DFT results

- PdCo3Cu2Se8 [R3m]: r2SCAN Se 4p electron count per atom (filled states) 4.4, occupied Se 4p band center relative to the Fermi level -3.83 eV